First-principles data

r2SCAN run on Pb5CdS6 [C2/m], Pb-site In (In_Pb) (site 3 of 3), 1/15 substitution finished: a-axis length = 7.215 Å, unit-cell edge length b = 12.41 Å, c = 7.219 Å, ⟨d_NN⟩ (dopant site, 6-fold coordination) = 2.856 Å, ΔV/V (per-atom volumes) = -1.064 %